Simulation summary

| crystal | system | functional | remark | energy above the polar orthorhombic phase (Pca2_1) [meV per formula unit] |
|---|---|---|---|---|
| tetragonal Hf0.5Zr0.5O2 in P42/nmc with La at 6.25% and Al at 6.25% of the cation sites and O vacancies at 3.12% of the O sites for charge neutrality | stress-free, one quasi-random Hf14Zr14La2Al2O62 cell | r²SCAN+rVV10 | this method missed its lab check; the polar phase is strongly distorted; the tetragonal cell is distorted, and is tetragonal only on average | -36.0 |
| P21/c monoclinic phase of ZrO2 with Sn dopants occupying 3.12% of cation sites | stress-free, one quasi-random Zr31SnO64 cell | HSE06 on r²SCAN+rVV10 geometries | not checked against measurements | -59.7 |
| O-deficient antipolar orthorhombic (Pbca) Hf0.75Zr0.25O2 with 3.12% of the O sites vacant, uncompensated | stress-free, one quasi-random Hf24Zr8O62 cell | DFT (PBEsol) | not checked against measurements | -17.7 |
| O-deficient antipolar orthorhombic (Pbca) Hf0.75Zr0.25O2 with 1.56% of the O sites vacant, uncompensated | stress-free, one quasi-random Hf24Zr8O63 cell | r2SCAN meta-GGA | not checked against measurements | -14.6 |